First-principles data

Formula  Symmetry  System  Method  Remark  Result
antiperovskite Sr3PbO  -  -2% isotropic strain within the (110) plane  AM05  -  lowest optical-branch frequency at the BZ center (negative for an imaginary mode) 67.98 cm-1
BaLaCuS4  I4mm  -  PBEsol  without LO-TO splitting  ω_max(Γ) 303 cm-1